DFT results

Compound  Space group  Case  Functional  Remark  Result  experiment
PdRb₂F₃Cl  Amm2  (110)-oriented surface, 3.5 Å thick  HSE06  -  electron affinity 2.04 eV  -
Hf10PtSb5  C2  neutral Hf vacancy (15-fold site), 32-atom cell  r2SCAN  -  density of states within about 0.4 eV of the Fermi level 0.647 states/eV per atom  -
AlSr  R-3m  (11-20)-oriented surface, 11.2 Å thick  r2SCAN  -  work function 3.11 eV  -
MgBaS₂  -  film with its surfaces parallel to the (001) planes, thickness ≈ 9 Å, indices referred to the ordered cell, Sr substituted for the outermost Ba  LDA  -  electron affinity 2.64 eV  -
CaAg2S2  P-3m1  Hg substituting for Ag, 1 in 18  PBEsol  -  calculated widest gap near the Fermi level 0.405 eV; calculated gap between filled and empty levels 0.000 eV  -
Pd5Ni  P4/mmm  (110) surface, 3.8 Å film  HSE06  -  calculated band gap 0.00 eV  -
AlGa₃Pt₂Sc₂  Cm  (010)-oriented surface, 8.4 Å thick  r2SCAN+SOC  -  density of states within about 0.2 eV of the Fermi level 0.440 states/eV per atom  -
dialuminum trisulfide (Al₂S₃)  R-3c  -  HSE06  -  formation energy -1.15 eV per atom  Al2S3 (P61): formation enthalpy = -724 kJ/mol (single crystal, 298 K)
AlGaMgSe₃Te  P1  -  SCAN+rVV10  doubtful: the cell isn't fully relaxed  volume 26.8 Å³ per atom  -
Ba6Ga2O  P21/c  La substituting for Ba (site 1 of 3), 1 in 24  PET-OMat-S (machine-learned potential)  -  substitution energy -0.17 eV  -
PbGe₂Se₃  Cmcm  -  LDA  doubtful: it includes the strain energy of another functional's geometry  energy of mixing from PbSe and GeSe in the P63/mmc structure 25.33 meV/atom  -
rock-salt indium(II) telluride  -  neutral antisite In on the Te sublattice, 32-site supercell, μ_In at the In-rich limit  r2SCAN  -  formation energy -0.06 eV  -
CoCNO₂H₅Cl₂  C2/c  neutral Cl vacancy defect, 48-atom supercell, referenced to the pure elements  rVV10  doubtful: the cell isn't fully relaxed  formation energy 2.54 eV  -
Ga₂Zn₂Ag₇  Imm2  -  PET-OMAD-S (machine-learned potential)  doubtful: it relaxed to a cell whose proportions differ from the given one's by over 8%  formation energy -0.02 eV per atom  -
Sn₄VS₃Se₇  P3m1  -  HISS  -  largest spin moment on one atom 1.999 μB  -
Pd₄ScBa₂Sb₃  P-4m2  neutral Sb vacancy defect (4-fold site), 30-atom supercell, referenced to the pure elements  PBEsol  -  formation energy 4.01 eV  -